Crystal & Space group & System & Theory & Remark & Result \\
\hline
InAs (indium arsenide) & No. 216 & in tension along [100], other stresses relaxed & r2SCAN & - & volume strain ε_V in tension at ε = 30% 12.2 %; volume strain ε_V in tension at ε = 32.5% 12.6 %; volume strain ε_V in tension at ε = 35% 12.9 %; volume strain ε_V in tension at ε = 37.5% 11.1 % \\
rs-GaN with 4.17 cation% Zn and 2.08 cation% Nb & - & stress-free, one quasi-random Ga45Zn2NbN48 cell & r2SCAN+rVV10 & - & cell volume divided by the number of cation sites 18.82 Å³ \\
amorphous In-Ga-Zn oxide (In:Ga:Zn = 1:2:1) & - & O atom (bonded to 1 In, 1 Ga and 2 Zn; 3.39 Å from the defect) at an O vacancy holding two H (charge 0; as two H on metals; the missing O was bonded to 1 In, 2 Ga and 1 Zn; nearest metals Zn at 1.9 Å, Ga at 2.0 Å, In at 2.2 Å, Ga at 3.0 Å and Ga at 3.2 Å) & r2SCAN & such values missed their lab check; a learned potential made the glass; includes a lasting rearrangement of the glass & ¹⁷O quadrupolar coupling constant C_Q 3.50 MHz; electric-field-gradient (EFG) asymmetry η 0.14 \\
short-circuited Al(111)/wurtzite Al0.67Sc0.33N(0001)/Al(111) capacitor & - & 8 cation planes thick, ordered alloy with zigzag chains of the rarer cation, fcc Al strained to fit the film, abrupt single-domain model, with 1/3 O added for each outermost cation at its top interface, polarized toward the top interface, planes counted from the interface that the polarization points away from & r2SCAN+rVV10 & not checked against measurements; an electrode reconstructed & out-of-plane polar shift between the cation and anion sublattices at cation layer 1 0.48 Å; out-of-plane polar shift between the cation and anion sublattices at cation layer 2 0.50 Å; out-of-plane polar shift between the cation and anion sublattices at cation layer 3 0.51 Å; out-of-plane polar shift between the cation and anion sublattices at cation layer 4 0.50 Å; out-of-plane polar shift between the cation and anion sublattices at cation layer 5 0.50 Å; out-of-plane polar shift between the cation and anion sublattices at cation layer 6 0.50 Å \\
SiH3(NiPr2) adsorbed on hydroxylated bixbyite Y2O3(111), with 3.1 bridging OH per nm² & - & coverage 0.52 per nm², intact & r2SCAN+rVV10 & not checked against measurements & E_ad (negative values indicate attraction to the surface) -1.46 eV \\
non-polar orthorhombic (Pbcn) HfO2 with Ce on 12.5% of the cation sites, with the dopants filling adjacent cation planes in turn, normal to the polar phase's c axis & - & stress-free, Hf28Ce4O64 cell & r2SCAN+rVV10 & - & average AIM (Bader) charge of Ce 2.44 e; average AIM (Bader) charge of Hf 2.74 e; average AIM (Bader) charge of O -1.35 e \\
gaseous SnH2(vinyl)⁺ & - & singlet, cation of: dihydrido(vinyl)tin & ωB97X-D3(BJ) & - & net atomic charge of tin in the Hirshfeld scheme 0.87 e; Hirshfeld atomic charge of each terminal H bound to the Sn centre 0.00 e; net Hirshfeld charge of the vinyl fragment 0.13 e \\
bare Ru(0001) versus methylated amorphous SiO2 (a model of SiOCH), with 2.8 Si-CH3 and 1.4 OH per nm² & - & initial uptake of bis(ethylcyclopentadienyl)ruthenium after the inhibitor (dimethylamino)trimethylsilane (100 Pa; a full layer wherever it stays), precursor at 10 Pa & transition-state theory on rev-vdW-DF2//r2SCAN+rVV10 (no better than guessing on published processes) & this method missed its lab check on sticking probabilities; first steps on ideal surfaces, not a film's selectivity; one patch of a glass that a learned potential made; the slab may have a lower form; this approach missed its lab check on selectivity; uptake on Ru(0001) is rough & log10 of the uptake selectivity for Ru(0001) over SiOCH (ratio of rates) at 150 °C 22.1; log10 of the uptake selectivity for Ru(0001) over SiOCH (ratio of rates) at 250 °C 16.6; log10 of the uptake selectivity for Ru(0001) over SiOCH (ratio of rates) at 350 °C 13.2 \\
gas-phase dissociation MoH6⁺ (rearranged) → MoH5⁺ (rearranged) + H & - & - & ωB97M-V//ωB97X-D3(BJ) & not checked against measurements & dissociation energy D_0 2.53 eV \\
NH-for-S substitution in a free-standing octahedral (1T) SnS2 monolayer & - & - & HSE06 & not checked against measurements & formation energy when neutral (from N2 gas, H2 gas and α-S) 0.45 eV \\
single Al adatom on Al(111) with 25% of the surface-layer atoms replaced by Zn & - & - & transition-state theory on RPBE with r2SCAN+rVV10's prefactor & not checked against measurements; a lower route may have been missed; the added element's arrangement is assumed; the prefactor is assumed, and may be tenfold off & exchange rate per path with a surface atom at 25 °C 9.5e+08 s⁻¹; exchange rate per path with a surface atom at 100 °C 5e+09 s⁻¹; exchange rate per path with a surface atom at 250 °C 3.3e+10 s⁻¹; exchange rate per path with a surface atom at 400 °C 9.6e+10 s⁻¹ \\
gas-phase reaction Si(OtBu)4 + HF → SiF(OtBu)3 + tBuOH & - & - & PBE0-D3(BJ) & not checked against measurements & ΔrH(298 K) -32.1 kJ mol⁻¹; ΔS(298 K, 1 bar) for the reaction 65 J/(mol K) \\
vacuum-separated ZrO2 (101) slab containing 6 cation planes and constructed from the tetragonal structure (space group P42/nmc) & - & indexed on a 3.6 × 3.6 × 5.2 Å cell, bare, doped with 2 Y for Zr and 1 O vacancy per 45 Å² cell, dopants in the second cation layer & one-shot HSE06 on r2SCAN+rVV10 orbitals and geometries & the same calculation in r2SCAN+rVV10 missed its lab check; the doped film is only metastable with the dopants in the middle & segregation energy relative to the middle of the film (negative = favorable) -0.437 eV per Y \\
zinc-blende InP & F-43m & vacancy of In, charge 0, spin 1/2, about Cs symmetry, nucleus: P with 3 P at 2.25 Å, part of the defect, 5.2 Å from the atom with the most spin & HSE06 & a lower, rearranged state exists; the state is in doubt; rough, as it's sensitive to the k-mesh; the isotropic part lacks core polarization & ³¹P Fermi contact hyperfine constant 1.65 MHz; axial hyperfine parameter b of phosphorus-31 (with A∥ = a + 2b) 0.50 MHz \\
anatase (titanium dioxide) & - & substitutional Ca on the Ti site (Ca_Ti), in the growth that favours it most, with chemical potentials relative to the elements of -6.19 eV for Ca and -7.8 eV for Ti & r2SCAN with HSE06 band edges & not checked against measurements & defect formation energy at the valence band maximum (q = +2) 2.82 eV; defect formation energy at the valence band maximum (q = 0) 4.87 eV; defect formation energy at the valence band maximum (q = -2) 6.70 eV; formation energy with the Fermi level at midgap 3.07 eV \\
gaseous FeCp(NH2) & - & name: amido(cyclopentadienyl)iron & binary-encounter-Bethe (BEB) theory on Hartree-Fock orbitals with an ωB97M-V threshold & not checked against measurements; its ionization threshold is unsure; Hartree-Fock's electronic state may differ from DFT's & total electron impact ionisation cross-section at 50 eV 15.3 Å²; total electron impact ionisation cross-section at 70 eV 16.3 Å²; total electron impact ionisation cross-section at 100 eV 16.1 Å²; total electron impact ionisation cross-section at 200 eV 13.1 Å²; total electron impact ionisation cross-section at 500 eV 7.97 Å²; total electron impact ionisation cross-section at 1000 eV 4.91 Å² \\
amorphous form of In2O3 & - & In atom (bonded to 5 O; 3.48 Å from the defect) at an O vacancy holding two H (charge 0; as two H on metals; the missing O was bonded to 4 In; nearest metals In at 2.0 Å, In at 2.1 Å, In at 2.9 Å, In at 3.2 Å and In at 3.6 Å) & LAK on r2SCAN geometries & such values missed their lab check, which had only other elements; a learned potential made the glass; the structure isn't a minimum in HSE06 & ¹¹⁵In quadrupolar coupling constant C_Q -146 MHz \\
pyridine adsorbed on hydroxylated rutile SnO2(110), with 4.7 terminal OH and 4.7 bridging OH per nm² & - & coverage 0.78 per nm², intact & rev-vdW-DF2//r2SCAN+rVV10 & not checked against measurements; depends on the slab's thickness & E_ad (negative values indicate attraction to the surface) -0.68 eV \\
the reaction CH3N(CH2)CCHN(CH2)CH2* → CH3N(CH)CCHN(CH2)CH2* + H* on Ni-terminated δ-Ni2Si(100) (axes b < a < c) & - & - & RPBE//rev-vdW-DF2 & - & activation energy from the adsorbed reactant 0.56 eV \\
O interstitial in amorphous In-Ga-O (In:Ga = 3:1) & - & at a site where it rests at charge 0 as a peroxide ion, with O bonded to In at 2.12 Å, In at 2.24 Å, and O bonded to In at 2.20 Å, In at 2.28 Å & HSE06 (relaxed in HSE06) & a learned potential made the glass; not checked against measurements, and a related check on crystals missed; the RPA puts such levels lower in energy; one site in one model & transition level ε(-2/0) measured down from the CBM 0.50 eV \\
Rh replacing Al at an asymmetric grain boundary of CsCl-type RhAl (Σ = 75, boundary planes (3 -4 0) and (2 -11 10), misorientation angle 52.2°) & - & lowest arrangement found, 6.01 antisite atoms per nm² & PBEsol & not checked against measurements; a lower structure may exist & ⟨E_seg⟩ per antisite atom (bulk RhAl substitutional reference, negative if bound) -0.81 eV \\
cleavage of the Sn–O bond by aqueous OH⁻ in the Sn(OH)3-OSn(OH)3 cluster model of SnO2 & - & 6 further explicit waters, etchant at 1 mol/L, hydrolysis & r2SCAN-D4/SMD//B3LYP-D4 & this method missed its lab check; in ωB97M-V/SMD it lies below a neighboring minimum, so is no barrier from that side; includes the metal's uptake of water; the metal may hold too few waters; forms with a further bridge, which can be much lower, were left out & activation free energy ΔG‡ for breaking the Sn-O bond at 25 °C (referenced to infinitely separated reactants) -136.7 kJ mol⁻¹ \\
TiN (titanium nitride) & No. 225 & in tension along [111], other stresses relaxed & PBEsol & - & true stress in tension at 1% strain 4.42 GPa; true stress in tension at 2.5% strain 10.9 GPa; true stress in tension at 5% strain 21.4 GPa; true stress in tension at 7.5% strain 31.4 GPa; true stress in tension at 10% strain 41.2 GPa; true stress in tension at 12.5% strain 50.3 GPa \\
wurtzite zinc oxide & No. 186 & complex formed by substitutional Li on the Zn site and a Zn vacancy (Li_Zn–V_Zn), charge -2, spin 1/2, about C1 symmetry, nucleus: Zn with 4 O at 1.94 to 1.99 Å, 3.48 Å from the atom with the most spin & PBEsol on HSE06 geometries & the isotropic part lacks core polarization & ⁶⁷Zn isotropic hyperfine interaction A_iso -2.40 MHz; Zn-67 anisotropic HFCC A_dip (A∥ = A_iso + 2A_dip) 0.03 MHz \\
gas-phase reaction iPr-dad → CH3CH(CH3)NCHCHNH + CH3CHCH2 & - & iPr-dad: 1,4-diisopropyl-1,4-diazabutadiene & optB88-vdW//PBE0-D3(BJ) & not checked against measurements & heat of reaction, ΔH, at 298 K 91.1 kJ mol⁻¹ \\
4H-silicon carbide & - & substitutional Ni on the Si site (Ni_Si), 4H polytype, charge 0, spin 1, on the hexagonal site of Si, about Cs symmetry, nucleus: C with 3 Si at 1.86 Å and 1 Ni at 1.97 Å, 1.97 Å from the atom with the most spin & DD-PBE0 on HSE06 geometries & - & carbon-13 contact hyperfine coupling 30.1 MHz; anisotropic ¹³C HFC A_aniso (A∥ = A_iso + 2A_aniso) 10.3 MHz; local spin population from Voronoi analysis 0.232 electrons \\
ZnMe2 adsorbed on α-cristobalite SiO2(101) with 4.9 single silanols per nm² & - & coverage 0.61 per nm², intact & r2SCAN+rVV10 & - & Bader net charge on the adsorbed molecule or its fragments 0.02 e; change in vacuum level on adsorption -0.05 eV \\
amorphous In-Ga-Zn oxide (In:Ga:Zn = 1:3:2) & - & O atom (neighbours Ga at 1.85 Å (which has 4 O), Zn at 2.10 Å (4 O), In at 2.11 Å (5 O)), defect-free, quenched sample 2, 1 eV broadening, energy scale calibrated to ZnO's measured peak & r2SCAN with half a core hole & such values missed their lab check; a learned potential made the glass & O K-edge absorption threshold (taken at a cross-section of 0.25 Mb) 531.93 eV; centre of gravity of the oxygen K-edge X-ray absorption spectrum over 528–548 eV 538.43 eV; O K-edge XANES peak energy (peak 1 of 3) 534.6 eV; O K-edge XAS peak position (peak 2 of 3) 539.3 eV; E_peak (O K-edge absorption, peak 3 of 3) 542.1 eV \\
MoN (molybdenum mononitride) & No. 62 & Ag diffusing by the vacancy mechanism, on Mo's site, paired with a vacancy of Mo, axes b < c < a, rich limits set by the pure elements or spontaneous vacancies, ignoring other compounds & r2SCAN & this method missed its lab check; the perfect host can distort, which makes this less sure; a structure wasn't relaxed in its final electronic state; diffusion in real samples may be far faster & activation energy for diffusion including vacancy formation in the molybdenum-rich limit 3.31 eV; activation energy for diffusion including vacancy formation in the nitrogen-rich limit 2.29 eV \\
a 5-layer stack of WSe2 in AbA BcB CaC AbA CaC stacking & - & sites lettered from the bottom, anions in capitals & HSE06 on r2SCAN+rVV10 geometries & not checked against measurements & mean electrostatic potential at the atomic positions in layer 2 referenced to that in layer 1 (bottom layer counted first) -37.2 mV; mean electrostatic potential at the atomic positions in layer 3 referenced to that in layer 2 (bottom layer counted first) -45.9 mV; mean electrostatic potential at the atomic positions in layer 4 referenced to that in layer 3 (bottom layer counted first) -45.0 mV; mean electrostatic potential at the atomic positions in layer 5 referenced to that in layer 4 (bottom layer counted first) 35.9 mV \\
GaN & P63mc & Al on Ga's site at the threading screw (c-type) dislocation, Burgers vector [0001], line along [0001], lowest core structure found, one defect per 10.4 Å of line & HSE06 on r2SCAN geometries & the same calculation in r2SCAN missed its lab check in Si & binding energy to the dislocation (positive = attractive) at a Fermi level 1.36 eV above the VBM 0.09 eV; binding energy to the dislocation (positive = attractive) at a Fermi level 3.07 eV above the VBM 0.09 eV \\
first transition state in the aqueous cleavage of the Ge-Ge bond of Ge(GeH3)(OH)2-GeH3 (a cluster model of germanium) by two HF & - & 3 further explicit waters, etchant at 1 mol/L, its parts already together, associative path; at this point: Ge-F forms and 2 H transfers & ωB97M-V/SMD//B3LYP-D4 & - & WBI of the Ge–Ge bond to the leaving group 0.94; IAO charge on the central Ge atom 0.93 e; IAO charge q(Ge) of the leaving atom 0.27 e; WBI of the forming Ge–F bond 0.24 \\